DFT results

When monoclinic CaCrF5 (space group C2/c, monoclinic) (evaluated at temperature T = 300 K) is calculated with r²SCAN+U, the phonon frequency below which 50% of the heat is carried is 79 cm⁻¹ and the phonon frequency below which 90% of the heat is carried is 359 cm⁻¹.